Calculated properties

Formula, Space group, Case, Theory, Result
LaH2F, No. 191, +1% uniaxial strain along [11-20], GGA-PBEsol, strain energy per atom 0.405 meV atom⁻¹; σ_uniaxial (tensile > 0) 0.975 GPa
WMoS2Se2, No. 8, -1.5% biaxial strain in the (100) plane, PET-OMAD-S+D3(BJ) (machine-learned potential), strain energy per atom 6.893 meV atom⁻¹; mean biaxial stress (tension positive) -4.315 GPa